CaLaRu2Sn2 (P4mm, No. 99), (001)-plane biaxial strain: +1.5% by DFT-PBEsol (remark: without LO-TO splitting) → highest-frequency Γ mode without LO–TO splitting 209 cm⁻¹
In4TeSe2S (Cm), -4.5% biaxial strain in the (100) plane by PET-MAD-S 1.6+D3(BJ) (machine-learned potential) (remark: without LO-TO splitting) → highest-frequency Γ mode without LO–TO splitting 298 cm⁻¹
PtRb2Se2 (Immm, No. 71), (100)-plane biaxial strain: +2.4% by DFT-PBEsol (remark: without LO-TO splitting) → highest-frequency Γ mode without LO–TO splitting 218 cm⁻¹
GeSi3TiZr (C2, No. 5) by DFT-PBEsol (remark: without LO-TO splitting) → highest-frequency Γ mode without LO–TO splitting 400 cm⁻¹
In3GaAlP5 (R3m) by PET-OMAD-S (machine-learned potential) (remark: without LO-TO splitting) → highest-frequency Γ mode without LO–TO splitting 430 cm⁻¹
C4NbTa5 (P4/m, No. 83), 6 GPa by DFT-r2SCAN (remark: without LO-TO splitting) → highest-frequency Γ mode without LO–TO splitting 578 cm⁻¹
Nb2Se3Te (P-6m2, No. 187) by HSE06+D3(BJ) (remark: without LO-TO splitting) → highest-frequency Γ mode without LO–TO splitting 322 cm⁻¹
InYCu4 (F-43m) by DFT-HSE06 (remark: without LO-TO splitting) → highest-frequency Γ mode without LO–TO splitting 252 cm⁻¹
AsLaOTa (P4/nmm, No. 129) by DFT-HSE06 (remark: without LO-TO splitting) → highest-frequency Γ mode without LO–TO splitting 451 cm⁻¹
AsGePZn (R3m, No. 160) by PET-OMat-S (machine-learned potential) (remark: without LO-TO splitting) → highest-frequency Γ mode without LO–TO splitting 356 cm⁻¹
mercury(II) hexafluorosilicate (R-3, No. 148), with the lattice vectors of HgGeF6 by vdW-DF2 (remark: without LO-TO splitting) → highest-frequency Γ mode without LO–TO splitting 609 cm⁻¹
SnPb3F4Br4 (Cm), +1.6% uniaxial strain along [010] by rVV10 (remark: without LO-TO splitting) → highest-frequency Γ mode without LO–TO splitting 324 cm⁻¹